1. GeSi2 (Cm), -0.75% uniaxial strain along [001]: DFT (LDA) (remark: doubtful) electron effective mass m* 0.21 m_e